First-principles data

| Formula | Symmetry | System | Functional | Result |
|---|---|---|---|---|
| Sr2AgF8 | Immm | - | r2SCAN | bulk modulus 61 GPa |
| IrCo3Zr4 | Pmmm | - | r2SCAN | net magnetic moment 0.47 μB per atom |
| ScFe4Al | F-43m | - | r2SCAN | interband ε2 (0.5 eV) 99; interband ε2 (0.75 eV) 74; interband ε2 (1 eV) 46; interband ε2 (1.25 eV) 28; interband ε2 (1.5 eV) 24; interband ε2 (2 eV) 18 |
| InMg2Sc | Cmcm | - | r2SCAN | electrons per atom (filled shells, Sc 3d) 2.1; band centre from the Fermi level (filled shells, Sc 3d) -1.30 eV; electrons per atom (filled shells, In 5s) 1.5; band centre from the Fermi level (filled shells, In 5s) -5.86 eV; electrons per atom (filled shells, In 5p) 3.4; band centre from the Fermi level (filled shells, In 5p) -2.27 eV |
| Cr3RbS3 | P63/m | - | r2SCAN | largest spin moment within a sphere 3.06 μB |
| Sr2Ir3CuAs4 | P-4m2 | - | r2SCAN | volume 18.9 Å³ per atom |
| Sn6Au5 | C2/m | 119Sn Mössbauer resonance | r2SCAN | mean isomer shift against CaSnO3 or SnO2 2.48 mm/s |
| BaCuPuS3 | Cmcm | - | r2SCAN shifted to the HSE06 gap | refractive index at long wavelengths 2.59; electronic permittivity 6.68; refractive index at 589 nm 2.49; birefringence at long wavelengths 0.217; birefringence at 589 nm 0.676; onset of direct absorption at 1 per μm 1.52 eV |
| Ba4Bi2O | P21/m | - | r2SCAN+rVV10 | bulk modulus 23 GPa |
| Cu2AgK3Cl8 | P-3m1 | - | r2SCAN+rVV10 | volume 26.0 Å³ per atom |
| Sn5P6O24 | R-3 | - | r2SCAN | electrons per atom (filled shells, O 2p) 5.0; band centre from the valence band top (filled shells, O 2p) -3.06 eV |
| CaBr2·H2O | Pnma | - | r2SCAN+rVV10 shifted to the HSE06 gap | refractive index at 589 nm (along a) 1.85; refractive index at 589 nm (along b) 1.88; refractive index at 589 nm (along c) 1.88 |